ZnSb2O6 (zinc antimonate) (C2/m) by DFT-r2SCAN → formation energy per atom -1.5 eV atom⁻¹
Mg3TaS4 (Cmmm) by MACE-MPA-0 (machine-learned potential) → formation energy per atom -1.0 eV atom⁻¹
ordered SnS0.2Se1.6Te0.2 (P3m1) by DFT (LDA) (remark: doubtful: it includes the strain energy of another functional's geometry) → formation energy per atom -0.3 eV atom⁻¹
CoRuCu16 (C2/m) by SOGGA (remark: doubtful: it includes the strain energy of another functional's geometry) → formation energy per atom 0.1 eV atom⁻¹
MnFe2Ni2Ir7 (Cmm2) by DFT-HSE06 (remark: doubtful) → formation energy per atom -0.1 eV atom⁻¹
VRe8 (I4/mmm) by r²SCAN+SOC → formation energy per atom 0.1 eV atom⁻¹
Sr2GeO4 (P21/c) by DFT-PBEsol → formation energy per atom -2.6 eV atom⁻¹
RhCu7 (P-6m2) by DFT (LDA) (remark: doubtful: it includes the strain energy of another functional's geometry) → formation energy per atom 0.3 eV atom⁻¹
Ti2Ni7 (C2/m) by DFT-PBEsol → formation energy per atom -0.4 eV atom⁻¹
KTlCdSnS4 (I222) by SCAN (remark: doubtful: it includes the strain energy of another functional's geometry) → formation energy per atom -0.8 eV atom⁻¹
VPd (P4/mmm) by SCAN (remark: doubtful: it includes the strain energy of another functional's geometry) → formation energy per atom -0.3 eV atom⁻¹
Ti2V2Cu3 (P3m1) by DFT-HSE06 → formation energy per atom 0.1 eV atom⁻¹